Calculated properties

[r2SCAN meta-GGA] Al₅PSb₄ [I4̄], +2.4% biaxial strain in the (001) plane: calculated band gap Eg = 1.29 eV
[DFT-LDA] RbAgHfF₆ [P312]: calculated band gap Eg = 3.06 eV
[HSE06 hybrid DFT] zinc-blende magnesium selenide [F4̄3m], +1.2% shear strain between [001] and [110]: calculated band gap Eg = 3.61 eV; vs observed: unstrained MgSe (zincblende, F-43m): band gap 4.0 eV
[DD-r2SCANH] ScGaAl₂N₄ [Pmm2]: calculated band gap Eg = 4.42 eV
[HSE06 hybrid DFT] TiAg₂In [F4̄3m], on the lattice of ZrAg2In: calculated band gap Eg = 0.00 eV
[revPBE0] In₃AlN₄ [Amm2]: calculated band gap Eg = 1.95 eV
[DFT-LDA] Rb3K3OTe2 [Fmm2]: calculated band gap Eg = 1.35 eV
[HSE06 hybrid DFT] VWSe2Te2 [P-6m2] (remark: doubtful): calculated band gap Eg = 0.57 eV
[sX-LDA] TaNbB₄ [Pmmm], 1 + 1 superlattice: calculated band gap Eg = 0.00 eV
[AM05] Sn₃SiGe₄ [Cm], +3% uniaxial strain along [001], other dimensions held: calculated band gap Eg = 0.00 eV
[DFT (PBEsol)] La₂Ge₂Se [R3̄m], at 2 GPa: calculated band gap Eg = 0.00 eV
[DFT (PBEsol)] Co2PtPd [P4/mmm]: calculated band gap Eg = 0.00 eV
[vdW-DF3-opt1] Ti₂GeC [R3̄m]: calculated band gap Eg = 0.00 eV; vs observed: Ti2GeC (MAX phase): band gap 0 eV (metallic, no gap)
[r2SCAN+rVV10] In₄NAs₂Sb [R3m]: calculated band gap Eg = 0.00 eV
[r2SCAN meta-GGA] Fe3Ni3Ga2 [Fmmm]: calculated band gap Eg = 0.00 eV
[HSE06 hybrid DFT] MgZn₃Se₃Te [R3m]: calculated band gap Eg = 1.63 eV